DFT results

formula, symmetry, theory, result, experiment
K4(CO3)2·3H2O, "C2/c, #15", r2SCAN+rVV10 shifted to the HSE06 gap, refractive index at long wavelengths 1.52; electronic permittivity 2.32; refractive index at 589 nm 1.53; birefringence at long wavelengths 0.032; birefringence at 589 nm 0.034; Abbe number 74, "refractive index = 1.474 (at 589 nm, least principal value)"
Tl2TcF6, P-3m1, r2SCAN shifted to the HSE06 gap, refractive index at long wavelengths 1.78; electronic permittivity 3.17; refractive index at 589 nm 1.81; birefringence at long wavelengths 0.028; birefringence at 589 nm 0.029; Abbe number 40, -
CuWO3F2, P21/m, r2SCAN shifted to the HSE06 gap, refractive index at long wavelengths 1.88; electronic permittivity 3.54; refractive index at 589 nm 1.92; birefringence at long wavelengths 0.085; birefringence at 589 nm 0.095; Abbe number 36, -
Mo2WSe6, "P3m1, #156", r2SCAN shifted to the HSE06 gap + spin-orbit coupling, refractive index at long wavelengths 3.49; electronic permittivity 12.2; refractive index at 589 nm 4.23; birefringence at long wavelengths 0.759; birefringence at 589 nm 1.399; onset of direct absorption at 1 per μm 1.70 eV, -